{"formula": "B1 chromium monocarbide", "case": "-0.8% biaxial strain in the (110) plane", "xc": "DFT-PBEsol", "lowest optical phonon at the zone centre (negative if imaginary) [cm⁻¹]": 478.1}
{"formula": "Sc3GeSe2", "sg": "Immm", "case": "+3% uniaxial strain along [100]", "xc": "HSE12", "lowest optical phonon at the zone centre (negative if imaginary) [cm⁻¹]": 110.3}